Simulation summary

PdIr₃GeSi₃ (space group R3, #146) was studied in r2SCAN-L, where its density of states within about 0.2 eV of the Fermi energy equals 0.336 states/eV per atom.

Within hybrid DFT (HSE06), Cu₃IrIn₈ (space group Pm-3m, #221) (P = 3 GPa) is found to have an atomic volume of 20.5 Å^3/atom.

Within PET-OMAD-S (machine-learned potential), MgHg₂S₃ (space group P-3m1, #164) (remark: without LO-TO splitting) is found to have a highest-frequency Γ mode without LO–TO splitting of 261 cm⁻¹.

Pb5MgSe3Te3 (space group P3m1) (-4.5% biaxial strain in the (11-20) plane) was studied in PET-OMat-S (machine-learned potential), where its atomic volume equals 29.8 Å^3/atom.

Within HSEsol, Cd₂HgS₂Te (space group Imm2, #44) is found to have a theoretical minimum direct band gap of 0.815 eV.

Co2Ag3Cu3 (space group Amm2) (+1.5% shear strain between [010] and [001]) was studied in MACE-MPA-0 (machine-learned potential), where its strain energy equals 0.634 meV per atom and its τ equals 0.959 GPa.

Within r2SCAN+rVV10, SnPtS₄ (space group P3m1, #156) is found to have a theoretical energy band gap of 1.15 eV.

Within WC, TaNb9 (space group P4/mmm) is found to have a density of states within about 0.2 eV of the Fermi energy of 1.585 states/eV per atom.

Within WC, NbRuCo₂ (space group I4/mmm, #139) is found to have a density of states within about 0.2 eV of the Fermi energy of 0.827 states/eV per atom and an average electron speed at the Fermi level of 3.119 10⁵ m/s.

ordered Ba₀.₅Ca₀.₅HgAs (space group P-3m1, #164) was studied in sX-LDA, where its theoretical energy band gap equals 0.00 eV.

Within HISS, Mn₂Ir₂Co₂GaSi (space group P-4m2, #115) (biaxially strained by +0.75% in the (001) plane) is found to have a net magnetic moment μ of 1.29 Bohr magnetons per atom.

Within DFT (r2SCAN), CsNa2AsO4 (space group I-42m) is found to have a ΔEf of -1.88 eV/atom.